Computed values

- Na2Ge4O9 [Pca21]: GGA-PBEsol static dielectric constant ε0 10.5
- Lu3O [P63/mcm], -1.6% isotropic strain within the (10-10) plane: r2SCAN meta-GGA lattice constant c 5.463 angstrom, D_calc 10.67 g/cc, avg. NN distance rNN 2.342 angstrom, minimum first-shell distance around Lu 2.317 angstrom, longest Lu bond length in the first coordination shell 2.367 angstrom, (10-10) out-of-plane strain 1.202 %
- CoAuAgSn2 [P3m1], no spin: SOGGA density of states within about 0.4 eV of the Fermi energy 0.443 states/eV per atom, total energy with respect to the ferromagnetically initialised solution 0.01 meV per Co atom
- CuAl2O4 [Fd-3m], -0.5% uniaxial strain along [001]: PBEsol+DMFT largest screened d-shell local moment in the paramagnetic phase 0.947 Bohr magnetons, maximum equal-time d-shell moment 0.976 Bohr magnetons
- corundum-type Ti2O3 [R-3c]: MS2 density of states within about 0.2 eV of the Fermi energy 0.408 states/eV per atom
- MgCdHg2S4 [R3m]: r2SCAN meta-GGA single-crystal elastic constant C13 41.64 GPa, single-crystal elastic constant C33 92.16 GPa, single-crystal elastic constant C44 14.49 GPa, Poisson's ratio (Voigt–Reuss–Hill average) 0.371, aggregate compressional wave velocity VP 3.824 km/s, vt (polycrystal) 1.733 km/s
- CoV2Si2 [P4/mbm]: SevenNet-0 (machine-learned potential) single-crystal elastic constant C44 95.93 GPa, Poisson's ratio (Voigt–Reuss–Hill average) 0.349, aggregate compressional wave velocity VP 6.917 km/s, vt (polycrystal) 3.332 km/s, Debye temperature from elastic constants 479.6 K
- FeCu2Ga3 [P4/mmm]: GGA-PBEsol volume per atom 12.6 Å3/atom
- Ta3N5 [Cmcm], +1% biaxial strain in the (100) plane: GGA-PBEsol calculated Eg^dir 1.419 eV
- HgZn4Se2Te3 [R3m]: HSE06 hybrid DFT volume per atom 27.8 Å3/atom
- SrMnTeO6 [P312]: r2SCAN+rVV10 hole effective mass (harmonic mean over directions) 2.736 m_e, max. atomic spin moment ms 2.629 Bohr magnetons
- Cd3HgSe4 [Pmm2]: Stillinger-Weber (force field) incompressibility 53 GPa
- NbIr2Co [P4/mmm]: r2SCAN meta-GGA density of states within about 0.2 eV of the Fermi energy 0.455 states/eV per atom, mean Fermi speed 5.117 10⁵ m/s, total energy with respect to the Cmcm structure 8.39 meV atom⁻¹
- ZnGa2GeN4 [I-42m]: r2SCAN meta-GGA volume per atom 11.4 Å3/atom
- Ag2CuAsSe4 [Fmm2]: PET-MAD-S 1.6 (machine-learned potential) ΔE vs. I-4 order 34.62 meV atom⁻¹
- B2Cl3I3 [P-6]: PET-OMAD-S+D3(BJ) (machine-learned potential) volume per atom 30.7 Å3/atom
- CoN [F-43m], +1% biaxial strain in the (110) plane: r2SCAN meta-GGA volume per atom 9.5 Å3/atom
- Pd4Au5 [C2/m]: EAM (force field) incompressibility 175 GPa
- cubic Laves phase ZrFe2: AM05 density of states within about 0.2 eV of the Fermi energy 0.859 states/eV per atom, spin polarization near the Fermi level -15.64 %, max. atomic spin moment ms 1.702 Bohr magnetons [measured: ordered moment = 1.56 μB (MgCu2 type, for Fe)]
- manganese aluminum [Pm-3m], +1.5% [111] uniaxial strain, lateral dimensions fixed: TM density of states within about 0.2 eV of the Fermi energy 0.980 states/eV per atom, mean Fermi speed 2.737 10⁵ m/s, spin polarization near the Fermi level -80.47 %, max. atomic spin moment ms 1.915 Bohr magnetons, energy relative to the unstrained structure 2.210 meV atom⁻¹, uniaxial tensile stress (negative in compression) 5.176 GPa [measured: unstrained MnAl (τ, P4/mmm): ordered moment = 1.94 μB (for Mn)]
- Ti2V4MoWSi4 [Cm]: r2SCAN meta-GGA volume per atom 13.9 Å3/atom
- Y5Lu3Sb8 [R-3m]: MACE-MPA-0 (machine-learned potential) incompressibility 59 GPa
- Be2Mg3Se2Te3 [R3m]: vdW-DF3-opt1 calculated band gap 1.41 eV
- Mg2ZrTiO6 [R3], +2.4% biaxial strain in the (11-20) plane: GGA-PBEsol calculated Eg^dir 3.518 eV